GGA-PBEsol predicts that Mn2Fe2NiPd2 [I4mm] (remark: doubtful: the cell and its end members may not have kept one structure) has an excess enthalpy over a mechanical mixture of Imm2 Mn₂Fe₂Pd₃ and Imm2 Mn₂Fe₂Ni₃ of 31.80 meV atom⁻¹.